Computed values

With rVV10, we obtain for SnCl₂ [C2/m, monoclinic] ((100) biaxial strain, ε_∥ = +2.4%, ε_⊥ = 0) a lowest optical-branch frequency at the BZ center (negative for an imaginary mode) of -31.26 1/cm.
With r²SCAN+D3(BJ), we obtain for KH₂I [Pmmn, orthorhombic] (remark: doubtful) a lowest optical-branch frequency at the BZ center (negative for an imaginary mode) of -189.8 1/cm.
Calculations on BeCd₃ZnTe₅ [R3m, rhombohedral] with DFT (PBEsol) yield a lowest optical-branch frequency at the BZ center (negative for an imaginary mode) of 22.61 1/cm.
Calculations on AgIr7 [P4/mmm] (-1.5% biaxial strain in the (110) plane, other dimensions held) with DFT (PBEsol) yield a lowest optical-branch frequency at the BZ center (negative for an imaginary mode) of 55.89 1/cm.
Calculations on Zr₅NbAu₂ [P4̄m2, tetragonal] with HSE06 hybrid DFT yield a lowest optical-branch frequency at the BZ center (negative for an imaginary mode) of 92.33 1/cm.
Calculations on In₂Te₅ [I4/m, tetragonal] ((001)-plane biaxial strain: -4.5%) with PET-OMAD-S (machine-learned potential) yield a lowest optical-branch frequency at the BZ center (negative for an imaginary mode) of 33.41 1/cm.
Calculations on Sr2LaFeO6 [Fm-3m] with HSEsol (remark: not the ground state) yield a lowest optical-branch frequency at the BZ center (negative for an imaginary mode) of -162.8 1/cm.
With DFT (PBEsol), we obtain for ordered Sn₀.₁₂₅Si₀.₃₇₅Ge₀.₅ [P3m1, trigonal] (under an applied pressure of 0.5 GPa) a lowest optical-branch frequency at the BZ center (negative for an imaginary mode) of 43.58 1/cm.